Calculated properties

## gaseous AlH3(NMe3), name: trihydrido(trimethylamine)aluminium
ωB97M-V//ωB97X-D3(BJ) results
hydrogen 1s content of the orbital vacated by vertical electron removal: 70 %
aluminum 3p content of the orbital vacated by vertical electron removal: 25 %
hole-orbital RMS radius (vertical ionisation): 1.8 Å